Calculated properties

triclinic IrRh3S6 [P-1, No. 2], temperature: 300
functional: derived from AMSET without the carriers' screening of phonons (r2SCAN's bands fitted to HSE06's, with spin-orbit coupling), and from the phonons' Boltzmann equation (r2SCAN+rVV10)
ZT_max (p-type, T = 900 K, κ_ph scaled from 300 K): 0.49

cubic Ru2SiTi [Fm-3m, No. 225]
functional: derived from AMSET without the carriers' screening of phonons (r2SCAN's bands fitted to HSE06's, with spin-orbit coupling), and from the phonons' Boltzmann equation (r2SCAN)
ZT_max (p-type, T = 900 K, κ_ph scaled from 300 K): 0.33

tetragonal BeCu2GeS4 [I-42m, No. 121]
functional: derived from AMSET without the carriers' screening of phonons (r2SCAN's bands fitted to HSE06's, with spin-orbit coupling), and from the phonons' Boltzmann equation (r2SCAN)
ZT_max (p-type, T = 900 K, κ_ph scaled from 300 K): 0.56

orthorhombic SSi [Cmc21, No. 36]
functional: derived from AMSET without the carriers' screening of phonons (r2SCAN's bands fitted to HSE06's, with spin-orbit coupling), and from the phonons' Boltzmann equation (r2SCAN+rVV10)
ZT_max (p-type, T = 900 K, κ_ph scaled from 300 K): 0.28

tetragonal Ag2GeS4Zn [P-42m, No. 111], temperature: 300
functional: derived from AMSET without the carriers' screening of phonons (r2SCAN's bands fitted to HSE06's, with spin-orbit coupling), and from the phonons' Boltzmann equation (r2SCAN)
ZT_max (p-type, T = 900 K, κ_ph scaled from 300 K): 1.50

tetragonal Ag2CdGeS4 [I-42m, No. 121], temperature: 300
functional: derived from AMSET without the carriers' screening of phonons (r2SCAN's bands fitted to HSE06's, with spin-orbit coupling), and from the phonons' Boltzmann equation (r2SCAN)
ZT_max (p-type, T = 900 K, κ_ph scaled from 300 K): 1.93

cubic BiCoTh [F-43m, No. 216], temperature: 300
functional: derived from AMSET without the carriers' screening of phonons (r2SCAN's bands fitted to HSE06's, with spin-orbit coupling), and from the phonons' Boltzmann equation (r2SCAN)
ZT_max (p-type, T = 900 K, κ_ph scaled from 300 K): 1.09

AgInTe2 [Pna21], temperature: 900, bands: hse06, carriers: holes, doping: 19
functional: derived from AMSET without the carriers' screening of phonons (r2SCAN's bands fitted to HSE06's, with spin-orbit coupling), and from the phonons' Boltzmann equation (r2SCAN+rVV10)
ZT_max (p-type, T = 900 K, κ_ph scaled from 300 K): 1.79

Si19C4 [P-43n], temperature: 300
functional: derived from AMSET without the carriers' screening of phonons (r2SCAN's bands fitted to HSE06's, with spin-orbit coupling), and from the phonons' Boltzmann equation (r2SCAN)
ZT_max (p-type, T = 900 K, κ_ph scaled from 300 K): 0.17